Q: What does r2SCAN with HSE06's shift give for non-crystalline Al2O3-SnO2-In2O3 (molar ratio 29.9:50.7:19.4) (remark: a learned potential made the glass)?
A: The calculated optical band gap Eg from the Tauc plot is 2.96 eV and the RI at 633 nm is 1.931.

Q: What does r2SCAN with HSE06's shift give for non-crystalline Al2O3-TiO2 (molar ratio 52.7:47.3) (remark: a learned potential made the glass)?
A: The calculated optical band gap Eg from the Tauc plot is 4.22 eV and the RI at 633 nm is 1.939.

Q: What does r2SCAN with HSE06's shift give for non-crystalline Ta2O5-ZnO (molar ratio 55:45) (remark: a learned potential made the glass)?
A: The calculated optical band gap Eg from the Tauc plot is 4.66 eV and the RI at 633 nm is 2.097.

Task: estimate the r2SCAN with HSE06's shift result for non-crystalline Al2O3-B2O3-Na2O-SrO (molar ratio 50.5:26.7:13.3:9.5) (remark: a learned potential made the glass).
Answer: calculated optical band gap Eg from the Tauc plot 5.81 eV and RI at 633 nm 1.562

Q: What does r2SCAN with HSE06's shift give for non-crystalline ZrO2-SiO2-HfO2-Al2O3 (molar ratio 43.6:26.6:23.4:6.4) (remark: a learned potential made the glass)?
A: The calculated optical band gap Eg from the Tauc plot is 5.35 eV and the RI at 633 nm is 1.946.

Task: estimate the r2SCAN with HSE06's shift result for non-crystalline Al2O3-SiO2-Y2O3 (molar ratio 30.8:46.2:23.1) (remark: a learned potential made the glass).
Answer: calculated optical band gap Eg from the Tauc plot 6.10 eV and RI at 633 nm 1.712

Task: estimate the r2SCAN with HSE06's shift result for non-crystalline HfO2-SiO2-Y2O3 (molar ratio 84.1:13.3:2.6) (remark: a learned potential made the glass).
Answer: calculated optical band gap Eg from the Tauc plot 5.59 eV and RI at 633 nm 2.029

Task: estimate the r2SCAN with HSE06's shift result for non-crystalline SnO2-Ga2O3-In2O3 (23.5 mol% Ga2O3 and 7.2 mol% In2O3, balance SnO2) (remark: a learned potential made the glass).
Answer: calculated optical band gap Eg from the Tauc plot 2.42 eV and RI at 633 nm 2.022

Task: estimate the r2SCAN with HSE06's shift result for non-crystalline Ge47Te29Si15S9 (remark: a learned potential made the glass; this method failed a lab check: Tauc gap, between like materials).
Answer: calculated optical band gap Eg from the Tauc plot 0.538 eV

Q: What does r2SCAN with HSE06's shift give for non-crystalline Te63Ge28Sb9 (remark: a learned potential made the glass; this method failed a lab check: Tauc gap, between like materials)?
A: The calculated optical band gap Eg from the Tauc plot is 0.412 eV.

Task: estimate the r2SCAN with HSE06's shift result for amorphous Si56Ca44 oxynitride with 18% N (remark: a learned potential made the glass).
Answer: calculated optical band gap Eg from the Tauc plot 5.75 eV and RI at 633 nm 1.712

Task: estimate the r2SCAN with HSE06's shift result for amorphous As31Te50Se19 (remark: a learned potential made the glass; this method failed a lab check: Tauc gap, between like materials).
Answer: calculated optical band gap Eg from the Tauc plot 0.789 eV